Simulation summary

1. Hf2MnAg [P4/mmm]: r2SCAN meta-GGA worst-axis ρ0λ 15.0 ×10⁻¹⁶ Ω m²
2. YPd2GaSi [P4/nmm]: r2SCAN meta-GGA CIELAB lightness L* 79, a* value -1, CIELAB b* 13, C* value in CIELAB color space 14
3. Mn2NiGe2 [Pmc21]: r2SCAN meta-GGA average Bader volume per Mn atom 11.3 Å^3, average Bader volume per Ni atom 13.1 Å^3, average Bader volume per Ge atom 18.0 Å^3
4. V4Al3 [I4/mmm]: r2SCAN meta-GGA worst-axis ρ0λ 64.4 ×10⁻¹⁶ Ω m²
5. Rb3InTh2Te6 [C2/m]: r²SCAN+rVV10 calculated minimum direct band gap with spin-orbit coupling 0.81 eV
6. La2YSi2 [P4/mbm]: r2SCAN meta-GGA shortest Si–Si distance 2.47 Å, nearest-neighbour bond length d(Y–Si) 3.11 Å, nearest-neighbour bond length d(La–Si) 3.23 Å
7. SrTaF6 [R-3m]: r2SCAN meta-GGA electron effective mass 15.00 m0
8. C10H9CdNO8 [P-1]: r²SCAN+rVV10 nearest-neighbour bond length d(H–O) 0.98 Å, nearest-neighbour bond length d(H–C) 1.08 Å, nearest-neighbour bond length d(C–O) 1.24 Å, nearest-neighbour bond length d(N–C) 1.35 Å, shortest C–C distance 1.38 Å, nearest-neighbour bond length d(Cd–O) 2.19 Å